B2Hf in P6/mmm, no. 191, Al in solid solution, chemical potentials bounded by the elemental phases or spontaneous vacancy formation, competing compounds not considered by r2SCAN meta-GGA (remark: this method missed its lab check; may not be converged with the cell's size; this route is in doubt) => equilibrium activation energy of diffusion by Hf vacancies, from its most stable site (Hf-rich) 11.38 eV, equilibrium activation energy of diffusion by Hf vacancies, from its most stable site (B-rich) 6.81 eV
bare WC(0001), ending in W, ordered monolayer of the phosphonic acid C6H7O3P (R-PO(OH)2 → RPO3H* + ½ H2, R = phenyl), 3.42 molecules per square nanometre, with 1 in the computational cell by r2SCAN+rVV10 on rev-vdW-DF2 geometries (remark: this kind of calculation missed its lab check; such changes were mostly too negative) => change in work function on coating -2.97 eV